Simulation summary

According to r²SCAN+SOC, the (101) surface of Hf4Ru5Sn (P4/mmm) (9.5 Å film) has a WF of 3.61 eV.